| Crystal | Symmetry | Case | Theory | Remark | Result |
|---|---|---|---|---|---|
| hafnium nickel silicide (Hf2Ni3Si4) | Cmce, No. 64 | (001) biaxial strain, ε = +1% | r2SCAN | - | longest Ni bond length in the first coordination shell 2.823 Å; lattice strain perpendicular to the (001) planes -0.669 % |
| Ag5NiSn2 | Pm | +1.2% biaxial strain in the (100) plane | PBEsol | - | longest Ni bond length in the first coordination shell 3.092 Å; lattice strain perpendicular to the (100) planes -1.404 % |
| platinum palladium nickel silicide (PtPdNi2Si4) | Pm, No. 6 | (001) biaxial strain, ε = -1.6% | PBEsol | - | longest Ni bond length in the first coordination shell 2.808 Å; lattice strain perpendicular to the (001) planes 1.621 % |
| intermetallic FeCoPtNi | Pmmm, No. 47 | uniaxial strain ε = -0.75% along [010] | PBEsol | - | longest Ni bond length in the first coordination shell 2.583 Å; average transverse strain 0.285 % |
| hafnium nickel silicide (HfNiSi2) | Pmn21, No. 31 | - | PBEsol | - | longest Ni bond length in the first coordination shell 2.582 Å |
| Ni2Pt2GeSi3 | Pm, No. 6 | uniaxial strain ε = +3.6% along [001] | PBE | - | longest Ni bond length in the first coordination shell 2.996 Å; average transverse strain -1.094 % |
| intermetallic YHfCoNi | Pmc21, No. 26 | uniaxial strain ε = +0.8% along [100] | PBE | - | longest Ni bond length in the first coordination shell 2.810 Å; average transverse strain -0.341 % |
| Ni2Ti2GeSi3 | Pm, No. 6 | uniaxial strain ε = +1% along [100] | PBE | - | longest Ni bond length in the first coordination shell 2.502 Å; average transverse strain -0.377 % |
| cobalt nickel silicide (Co3Ni2Si10) | C2/m, No. 12 | uniaxial strain ε = -3% along [010] | PBE | - | longest Ni bond length in the first coordination shell 2.360 Å; average transverse strain 0.997 % |
| titanium nickel silicide (TiNiSi4) | Amm2, No. 38 | - | PBE | - | longest Ni bond length in the first coordination shell 2.775 Å |
| ZrPtNi2Si4 | Pm | at 4 GPa | PBEsol | - | longest Ni bond length in the first coordination shell 2.781 Å; volumetric strain -3.228 % |
| MnP-type NiSi | Pnma | at 8 GPa | PBEsol | - | longest Ni bond length in the first coordination shell 2.622 Å; volumetric strain -3.958 % |
| platinum nickel silicide (Pt3NiSi4) | Cmc21, No. 36 | - | PBEsol | - | longest Ni bond length in the first coordination shell 2.822 Å |
| ruthenium nickel silicide (RuNiSi2) | P21, No. 4 | uniaxial strain ε = +2% along [010] | r2SCAN | - | longest Ni bond length in the first coordination shell 2.880 Å; average transverse strain -0.668 % |
| NiPtGeSi | Pmn21, No. 31 | (001) biaxial strain, ε = +1.2% | PBEsol | - | longest Ni bond length in the first coordination shell 3.057 Å; lattice strain perpendicular to the (001) planes -1.244 % |
| intermetallic NiAuSn6Bi2 | C2, No. 5 | (010) biaxial strain, ε = -1.5% | PBEsol | - | longest Ni bond length in the first coordination shell 2.762 Å; lattice strain perpendicular to the (010) planes 1.439 % |
| PdNiGeSi | Pm, No. 6 | (100) biaxial strain, ε = -1% | PBEsol | - | longest Ni bond length in the first coordination shell 2.894 Å; lattice strain perpendicular to the (100) planes 1.017 % |
| FeCo2NiB2 | Cm | +1% biaxial strain in the (001) plane | PBE | doubtful | longest Ni bond length in the first coordination shell 2.703 Å |
| MnCoNi6 | Pmm2 | - | PBEsol | - | longest Ni bond length in the first coordination shell 2.525 Å |
| NiCrO4 | Cmcm | - | LDA | - | longest Ni bond length in the first coordination shell 1.966 Å |
| intermetallic Fe4Ni | Fmmm, No. 69 | (001) biaxial strain, ε = -0.5% | LDA | - | longest Ni bond length in the first coordination shell 2.376 Å; lattice strain perpendicular to the (001) planes 0.402 % |
| intermetallic Ni3Sn2Bi2 | Cm, No. 8 | uniaxial strain ε = +2% along [100] | PBE | - | longest Ni bond length in the first coordination shell 3.291 Å; average transverse strain -0.516 % |
| intermetallic Pt5Ni3 | Cmm2, No. 35 | (100) biaxial strain, ε = -1% | PBE | - | longest Ni bond length in the first coordination shell 2.812 Å; lattice strain perpendicular to the (100) planes 0.965 % |
| Ni2GeSi | Pmn21, No. 31 | uniaxial strain ε = -3.6% along [100] | PBE | - | longest Ni bond length in the first coordination shell 2.964 Å; average transverse strain 1.749 % |
| Ni2Co2GeSi3 | Pm, No. 6 | (001) biaxial strain, ε = +3% | PBE | doubtful | longest Ni bond length in the first coordination shell 2.872 Å |
| orthorhombic NiGe | Pnma | - | PBE | - | longest Ni bond length in the first coordination shell 2.827 Å |
| nickel sulfide (Ni5S8) | C2/m, No. 12 | (001) biaxial strain, ε = -1% | PBE | - | longest Ni bond length in the first coordination shell 2.632 Å; lattice strain perpendicular to the (001) planes 0.658 % |
| Co3NiC2 | Pm | +1.2% biaxial strain in the (001) plane | PBEsol | - | longest Ni bond length in the first coordination shell 1.940 Å; lattice strain perpendicular to the (001) planes -1.445 % |
| CoNiGeSi | Pm | +2% biaxial strain in the (001) plane | LDA | - | longest Ni bond length in the first coordination shell 2.842 Å; lattice strain perpendicular to the (001) planes -1.991 % |
| intermetallic Co3NiCu4 | C2, No. 5 | (100) biaxial strain, ε = -0.5% | PBEsol | - | longest Ni bond length in the first coordination shell 2.505 Å; lattice strain perpendicular to the (100) planes 0.321 % |
| intermetallic CoPt3Ni2Cu6 | Pmm2, No. 25 | (100) biaxial strain, ε = +1.2% | PBEsol | - | longest Ni bond length in the first coordination shell 2.664 Å; lattice strain perpendicular to the (100) planes -0.986 % |
| intermetallic Fe3Ni5 | Pmm2, No. 25 | (001) biaxial strain, ε = +0.5% | PBE | - | longest Ni bond length in the first coordination shell 2.577 Å; lattice strain perpendicular to the (001) planes -0.379 % |